Formula, Symmetry, Theory, First-step mass loss due to I release [%]
Cs2I4Sn, Cmce, r2SCAN+rVV10, 28.4